Computed values

Pd at the Σ11 (113)[1-10] symmetric tilt grain boundary in fcc Ir, substituting on the most open Ir site, one solute atom per 0.86 nm² by r2SCAN (remark: this method missed its lab check) => energy change on moving the solute from a substitutional site in bulk Ir to the segregation site -0.23 eV
manganese at the coincidence-lattice interface between Ir(111) and the N-terminated (000-1) face of wurtzite-structure AlN, substituting on the most open Ir site, one solute atom per 0.77 nm², matched at 4:3 surface cells, rotated by 30°, AlN strained by 1% and 1% by r2SCAN (remark: not checked against measurements; an idealized interface, with no sites tried inside the AlN) => energy change on moving the solute from a substitutional site in bulk Ir to the segregation site -0.51 eV
zirconium at the coincidence-lattice interface of iridium (111) with the tantalum-terminated (0001) face of WC-type TaN, 1 solute per 1.02 nm², 16:13 surface unit cell match, twist angle 13.9°, TaN strain 2.7% and 2.7% by PBEsol (remark: not checked against measurements; an idealized interface, with no sites tried inside the TaN) => segregation energy at the most stable site, relative to a substitutional site in bulk Ir (negative = favorable segregation) -0.02 eV
Si at the coincidence-site interface formed by joining Ir(111) to Ti(0001), occupying the Ir lattice site 1.1 Å from the boundary plane, 1.02 nm² of interface per impurity atom, 16:13 surface cell coincidence, in-plane misorientation 13.9°, Ti slab strained by 2.7% and 2.7% by r2SCAN (remark: not checked against measurements; an idealized interface, with no sites tried inside the Ti; the interface's composition is only metastable; a lower structure may exist) => energy change on moving the solute from a substitutional site in bulk Ir to the segregation site 0.08 eV